Simulation summary

| crystal | symmetry | functional | result |
|---|---|---|---|
| Fe2 Ni1 | C2/m | DFT-r2SCAN | μ_0M 2.17 T; spin polarization at the Fermi level -66 % |
| CrZrTe4 | P2/m | r2SCAN+rVV10 | μ_0M 0.18 T; spin polarization at the Fermi level 39 % |
| Ir4 Ni5 | I4/mmm | DFT-r2SCAN | μ_0M 0.43 T; spin polarization at the Fermi level -10 % |
| Cd1 K2 Np1 O6 | Fm-3m | DFT-r2SCAN | μ_0M 0.075 T; spin polarization at the Fermi level -52 % |
| Y5Al2Sn | I4/mcm | DFT-r2SCAN | μ_0M 0.038 T; spin polarization at the Fermi level 2 % |
| Fe3 Mg1 O14 P4 | P21/c | r2SCAN+U | μ_0M 0.19 T |
| Ni3IrPt4 | I4/mmm | DFT-r2SCAN | μ_0M 0.41 T; spin polarization at the Fermi level -44 % |
| B2 Fe5 V3 | P4/mbm | DFT-r2SCAN | μ_0M 0.13 T; spin polarization at the Fermi level 4 % |
| Cl6 Cr1 K1 Tl2 | P21/c | r2SCAN+U+rVV10 | μ_0M 0.13 T |
| Bi4 Fe5 O15 Sr1 | P1 | r2SCAN+U | μ_0M 0.14 T |
| Mg5 Sc4 Y1 | P4/mmm | DFT-r2SCAN | μ_0M 0.015 T; spin polarization at the Fermi level -2 % |
| Ce2 N3 Y1 | Immm | DFT-r2SCAN | μ_0M 0.16 T; spin polarization at the Fermi level 70 % |